1. BH3 on F/Mo(321) at an F precoverage of 10.8 atoms/nm², slab area 1.11 × 10⁻¹⁴ cm² per cell: rev-vdW-DF2 (remark: the layer rearranges into a higher form than its reference, and a lower one may exist) smallest bond length between B of the adsorbate and Mo of the surface 2.24 Å, smallest bond length between H of the adsorbate and Mo of the surface 1.88 Å, d_max(B-H) within the adsorbate 1.31 Å